We ran vdW-DF-cx on PbGeSi [C2/m] and found that its average DOS within approximately ±0.2 eV of the Fermi level is 0.117 states/eV per atom.
We ran HISS+SOC on WH [P6_3/mmc] and found that its average DOS within approximately ±0.2 eV of the Fermi level is 0.212 states/eV per atom and its Fermi velocity averaged over the Fermi surface is 4.633 10⁵ m/s.
When NbAgCo3Ni [R3m] is calculated with r2SCAN meta-GGA, the average DOS within approximately ±0.2 eV of the Fermi level is 0.808 states/eV per atom, the near-E_F spin polarization is -31.99 % and the maximum site-projected spin moment is 1.658 μ_B.
When LaRh2B2O [I4/mmm] is calculated with r2SCAN meta-GGA, the average DOS within approximately ±0.2 eV of the Fermi level is 0.336 states/eV per atom.
When OsB [I41md] is calculated with DFT-LDA, the average DOS within approximately ±0.2 eV of the Fermi level is 0.532 states/eV per atom, the Fermi velocity averaged over the Fermi surface is 3.905 10⁵ m/s, the directionally averaged bare plasma frequency is 5.071 eV, the free-carrier plasma energy in the ab plane is 5.219 eV, the intraband plasma frequency ω_p (E ∥ c) is 4.762 eV and the mean ρ_0 × λ over crystal directions is 9.057 10⁻¹⁶ Ω m².
When Ir2PtNi [I-4m2] is calculated with rMS-RPBEl, the average DOS within approximately ±0.2 eV of the Fermi level is 1.127 states/eV per atom and the Fermi velocity averaged over the Fermi surface is 3.481 10⁵ m/s.
We ran r2SCAN+SOC on ZrRh [Pnma] and found that its average DOS within approximately ±0.2 eV of the Fermi level is 0.480 states/eV per atom.
When Zr5RuAl4 [P4/mmm] is calculated with AM05, the average DOS within approximately ±0.2 eV of the Fermi level is 0.742 states/eV per atom.
We ran HSE06 hybrid DFT on Ba2AuCu [Amm2] (on the lattice of Ca2AuCu) and found that its average DOS within approximately ±0.2 eV of the Fermi level is 0.669 states/eV per atom and its Fermi velocity averaged over the Fermi surface is 4.597 10⁵ m/s.
When CoB [Pnma] (under biaxial strain of -0.8% in the (001) plane) is calculated with DFT-LDA, the average DOS within approximately ±0.2 eV of the Fermi level is 0.198 states/eV per atom.
We ran WC on YTaGe [P4/nmm] (remark: doubtful: the average over energy may be far from the value at the Fermi level itself, and can even change the other way) and found that its average DOS within approximately ±0.2 eV of the Fermi level is 0.991 states/eV per atom.
When Ta2MoZn [P4/mmm] is calculated with SG4, the average DOS within approximately ±0.2 eV of the Fermi level is 0.384 states/eV per atom.
When La2NiGa [R3m] is calculated with SCAN+rVV10, the average DOS within approximately ±0.2 eV of the Fermi level is 0.904 states/eV per atom and the Fermi velocity averaged over the Fermi surface is 2.904 10⁵ m/s.
When LiCu2Si [Fm-3m] is calculated with r2SCAN-L, the average DOS within approximately ±0.2 eV of the Fermi level is 0.231 states/eV per atom and the Fermi velocity averaged over the Fermi surface is 10.37 10⁵ m/s.
We ran HSE06 hybrid DFT on AuCd4 [I4/mmm] (remark: doubtful: this method may have relaxed the cell to another structure than the given one) and found that its average DOS within approximately ±0.2 eV of the Fermi level is 0.261 states/eV per atom.
We ran DFT-LDA on TaAl2Cu [P4/mmm] and found that its average DOS within approximately ±0.2 eV of the Fermi level is 0.251 states/eV per atom and its Fermi velocity averaged over the Fermi surface is 6.632 10⁵ m/s.